Computed values

Q: What does PBEsol at r²SCAN's lattice give for C incorporated on the O sublattice complexed with C incorporated on the O sublattice (C_O–C_O) in monoclinic Ga₂O₃ (+1 charge state, O site with coordination number 3, point group Ci (1̄))?
A: The C-C bond distance at the defect site is 1.310 Å.

Q: What does r²SCAN+rVV10 give for a C atom (in C6H8N, which has no bond to the surface; bonded to 2 C and N) of reacted aniline (turned into C6H8N (with H from the slab, with no bond to the surface)) on hydroxylated (0001) surface of α-Al₂O₃ with OH coverages of 5.1 nm⁻² (terminal) and 5.1 nm⁻² (bridging) (coverage = 0.73/nm2) (remark: other products may be lower)?
A: The length of the C–C bond is 1.39 Å, the d_C-N is 1.45 Å and the height z (z = 0 at the top heavy atom of the adsorbate-free surface) is 2.3 Å.

Task: estimate the r²SCAN+rVV10 result for a C atom (in C12H9Co2O6; bonded to C and 2 Co, and to Si of the surface) of reacted dicobalt hexacarbonyl tert-butylacetylene (split into C12H9Co2O6 (on N and Si) and H (on N)) on β-Si₃N₄ (0001) surface without adsorbates (coverage = 0.67/nm2) (remark: the surface is metastable, as it has a lower form; other products may be lower).
Answer: length of the C–C bond 1.35 Å, C-Co bond length (min) 1.92 Å, C-Co bond length (max) 1.96 Å, carbon–silicon bond distance to the surface 1.78 Å and height z (z = 0 at the top heavy atom of the adsorbate-free surface) 1.3 Å

Q: What does HSE06 at r²SCAN's lattice give for a native C interstitial complexed with a native C interstitial (Cᵢ–Cᵢ) in 4H-SiC (polytype 4H, total charge Q = +1, local symmetry Cs)?
A: The smallest bond length r(C–C) in the defect center is 1.321 Å.

Task: estimate the r²SCAN+rVV10 result for a C atom (bonded to 2 C and N) of intact adsorbed aniline on hydroxylated m-HfO₂(1̄11) surface with terminal OH, bridging OH and H₂O coverages of 2.3, 2.3 and 2.3 nm⁻² (coverage = 0.76/nm2).
Answer: length of the C–C bond 1.39 Å, d_C-N 1.42 Å and height z (z = 0 at the top heavy atom of the adsorbate-free surface) 1.3 Å